[DFT (r2SCAN)] Ho₂Zn(SO₄)₂(TeO₃)₂ (P-1): crystallographic density Dx = 5.52 g/cc, energy relative to the most stable decomposition products = -18 meV per atom
[r2SCANh] Fe₂VAl (P4/mmm): crystallographic density Dx = 6.16 g/cc, energy relative to the most stable decomposition products = 85 meV per atom
[DFT (r2SCAN)] Bi2MgO4 (P4/ncc): ΔEf = -1.6 eV/atom
[a fit to the RPA's screening (on r2SCAN's bands)] Rb₂MgZn₂Si₂H₁₀ (P-1): inverse screening length μ = 1.11 Å⁻¹
[DFT (r2SCAN)] SrHfAsN (P4/nmm): net magnetic moment μ = 0.0 μ_B/atom
[DFT (PBEsol)] CoGaAs (R-3m): shear modulus μ = 29 GPa, Young's modulus E = 82 GPa
[DFT (r2SCAN)] Pd38Zn6As (Amm2), interstitial C: E_bind (single C interstitial) = -0.03 eV, ΔV_rel(C_i) = 5.5 Å^3, ΔM_tot of the cell on adding one C atom = -6.98 Bohr magnetons
[DFT (r2SCAN)] Ta2Ir2GaAs (I-42d), (110) surface: work function φ = 4.4 eV
[hybrid DFT (HSE06)] Hf₃GeO₈ (I-42m): computed minimum direct band gap = 6.56 eV, bandgap calculated with spin–orbit coupling (SOC) = 6.35 eV
[hybrid DFT (HSE06)] Ca₁₇PbO₁₈ (P4/mmm): ΔEf = -2.9 eV/atom
[r2SCAN+rVV10] Cs2Be17NiHf18SnTe17 (C2): ΔEf = -0.6 eV/atom
[DFT (r2SCAN)] Ti4GaGe (P-6m2): ΔEf = -0.5 eV/atom
[r2SCAN+rVV10] Ag2S5 (C2): net magnetic moment μ = 0.0 μ_B/atom
[DFT (r2SCAN)] YIr3 (R-3m): V/N = 18 Å^3/atom
[TASK] Nb2Co2AlSb (P-4m2): computed direct–fundamental bandgap difference (TASK) = 0.00 eV
[the study of adsorption in HSE06 (starting from r2SCAN's structures)] La2Au5Ge3 (Ibam), (101) surface: energy of oxygen adsorption with the Heyd–Scuseria–Ernzerhof (HSE06) functional = -0.19 eV
[DFT (r2SCAN)] YCo4B4 (P42/nmc), (103) surface: work function φ = 4.2 eV
[r2SCANh] Bi₃Ge₅O₁₂(BO₃)(TeO₃) (P1): computed band gap = 4.8 eV
[r2SCAN+rVV10] PbAu₇TcSb₇F₄₈ (P1) (remark: the magnetic order is undecided): net magnetic moment μ = 0.0 μ_B/atom
[r2SCAN+U] NiAl₂GeO₆ (R3): V/N = 9 Å^3/atom
[r2SCAN+U] Na2Mn3O7 (P-1): mean specific surface energy of the Wulff polyhedron = 0.92 J/m², percentage of total facet area from the dominant form in the equilibrium morphology = 32 %, Wulff shape flatness = 1.78, equilibrium crystal shape (ECS) elongation = 1.06, equilibrium morphology sphericity = 0.86, formation energy E_f of 5 nm NPs = -1.861 eV/atom
[DFT (r2SCAN)] LaRh₂Si₂ (I4/mmm): incompressibility = 130 GPa
[r2SCAN+rVV10] (0 0 1)-oriented Ac₃SbP₂ surface (Immm): work function φ = 3.6 eV
[r2SCAN+rVV10] (01-12)-oriented La₂RuIr₅ surface (P-3m1): work function φ = 3.7 eV